Task: estimate the DFT (PBE) result for a (110)-oriented surface of AlAs (8.1 Å film).
Answer: surface formation energy 0.70 J/m2